DFT results

| Compound | Symmetry | Functional | Result |
|---|---|---|---|
| As2FeRhSr | I-4m2 | r2SCAN | magnetic moment per atom 0.00 μB per atom |
| NaBa2AsTe | P4/nmm | HSE06 | computed energy band gap 0.40 eV |
| CsCdBr3 | P63/mmc | r2SCAN+rVV10, from the elastic constants | polycrystalline P-wave velocity V_P 2.30 km/s; polycrystalline transverse sound velocity 1.09 km/s; Debye characteristic temperature from elastic data 104 K |
| Al3FeRh4 | I4/mmm | r2SCAN | formation energy from the elements -0.94 eV atom⁻¹ |